First-principles data

Q: What does PBEsol+D3(BJ) give for Sr3CaAu4As4 [C2/m] (remark: doubtful: it includes the strain energy of another functional's geometry)?
A: The enthalpy of mixing ΔH$_{mix}$ from the P63/mmc end members SrAuAs and CaAuAs is 4.112 meV per atom.